Compound	System	Theory	Nα − Nβ on the first reactant fragment
pre-reaction complex for the gas-phase abstraction reaction Nb(CH3)3Cl2 + OH → Nb(CH2)(CH3)2Cl2 + H2O	doublet	ωB97X-D3(BJ)	0.47